Computed values

| Compound | Symmetry | Method | Result |
|---|---|---|---|
| Ti₂W₅ | No. 166 | r2SCAN meta-GGA | Fermi-level density of states g(E_F) in the presence of SOC 0.80 per eV per atom; E_coh (SOC) 6.80 eV atom⁻¹ |
| Sr₃Ag₂Si₄ | No. 12 | r2SCAN meta-GGA | C11 89.5 GPa; C12 41.8 GPa; C13 38.0 GPa; C22 112 GPa; C23 43.4 GPa; C33 103 GPa |
| HfTaMo₆ | No. 38 | r2SCAN meta-GGA | smallest molybdenum–molybdenum separation d_min 2.74 Å; Ta–Mo nearest-neighbor distance 2.76 Å; Hf–Mo nearest-neighbor distance 2.77 Å |
| La₄InAl₃ | No. 166 | r2SCAN meta-GGA | ω_p 3.12 eV; √⟨v_F²⟩ 5.84 ×10⁵ m/s; electrical resistivity times electron MFP 34.2 ×10⁻¹⁶ Ω m²; lowest plasma frequency ω_p 2.96 eV; maximum Drude plasma frequency 3.20 eV; resistivity–mean free path product along the best axis 32.9 ×10⁻¹⁶ Ω m² |
| Ba₂LuCmO₆ | No. 225 | r2SCAN meta-GGA | 5p orbital population per Ba atom (occupied states) 5.9; barium 5p band centre (filled states only, Fermi level at zero) -12.07 eV; 5d orbital population per Lu atom (occupied states) 1.3; lutetium 5d band centre (filled states only, Fermi level at zero) -3.38 eV; 4f orbital population per Lu atom (occupied states) 13.9; lutetium 4f band centre (filled states only, Fermi level at zero) -2.55 eV |
| In(NH₃)₂F₃ | No. 12 | r2SCAN+rVV10 shifted to the HSE06 gap | photon energy hν at the 1 per micron onset of direct absorption 6.82 eV; computed E_onset − E_g 0.63 eV; photon energy hν at the 10 per micron onset of direct absorption 7.68 eV; direct optical absorption coefficient α at λ = 589 nm 0.00 per μm; maximum theoretical PV efficiency for a 0.5-micrometer-thick absorber (direct absorption only) 0.0 % |
| YPSe₃S | No. 2 | r2SCAN+rVV10 | pressure derivative of the band gap -108 meV/GPa; computed V(dE_g/dV) 2.20 eV; computed logarithmic volume derivative of the minimum direct bandgap 2.40 eV; bulk modulus under hydrostatic loading 20.4 GPa |
| Yb₂YTaO₇ | No. 63 | r2SCAN meta-GGA | magnetic moment per atom 0.00 μ_B/atom |